DFT results

Within HISS, interstitial O near the interface of amorphous SiO2 on amorphous InGaZnO4 (1.1 Å into the amorphous InGaZnO4 from interface 2, bonded to 3 In at charge +2, bonded to 1 Ga + 2 Zn at charge -2) (remark: one site in one model; the defect moves or rebonds away from this site; not converged with the cell's size; the same calculation in HSE06 missed its lab check) is found to have a transition level above valence band of amorphous InGaZnO4 (+2/+1) of 1.08 eV and a transition level above valence band of amorphous InGaZnO4 (0/-2) of 2.41 eV.
Within HSE06, interstitial O near the interface of amorphous Al2O3 on amorphous InGaZnO4 (2.3 Å into the amorphous InGaZnO4 from interface 1, bonded to 2 O at charge +2, bonded to 2 Ga + 1 Zn at charge -2) (remark: one site in one model; a metastable level; includes a wider rearrangement of the stack; the defect moves or rebonds away from this site; not converged with the cell's size; this method missed its lab check) is found to have a transition level above valence band of amorphous InGaZnO4 (-1/-2) of 1.52 eV, a transition level below conduction band of amorphous InGaZnO4 (-1/-2) of 1.11 eV, a transition level above valence band of amorphous Al2O3 (-1/-2) of 1.10 eV and a transition level below conduction band of amorphous Al2O3 (-1/-2) of 4.33 eV.